Formula	Space group	Case	Functional	Remark	Result
hexagonal C2SbSc4Te (11-20)	P-6m2	6.9 Å film	HSE06	-	theoretical bandgap energy 1.1 eV
trigonal barium zirconium lead oxide (Ba3Zr2PbO9)	P-3m1	zirconium-site scandium (ScZr), 1 in 6	r2SCAN	-	total magnetization of the cell 1 μ_B; maximum atom-resolved spin moment 0.075 μ_B
GaAl4P2Sb3	Cm	Se substituting for Sb (next to 2 Al and 2 Ga), 1 in 9	HSE06	-	theoretical largest eigenvalue gap in the neighborhood of the Fermi level 1.123 eV; theoretical HOMO-LUMO energy gap ΔEHL 0.000 eV
ZrMoO4	Cmmm	-	HSE06	-	total magnetic moment per atom 0.3 μ_B/atom
BaPt2GeBi	P21/m	(100) surface, 19.1 Å film	HSE06	-	work function 3.6 eV
tetragonal intermetallic Ta3Mo	I4/mmm	-	LDA	-	DOS near EF (about ±0.2 eV) 1.043 states/eV per atom
tetragonal GeSe2SnY4	I-4m2	neutral germanium-site vacancy (VGe), 32-atom cell, from the pure elements	HSE06	doubtful: it includes the strain energy of another functional's geometry	energy of formation 2.6 eV
tetragonal tin mercury sulfide (Sn2HgS3)	I4/mmm	(001) facet, 17.7 Å film	SevenNet-l3i5 (machine-learned potential)	-	specific surface energy 0.1 J m⁻²